DFT results

r2SCAN predicts that V3Cr5 in No. 123 (biaxially strained by +1% in the (110) plane) has a V/N of 12 Å^3/atom.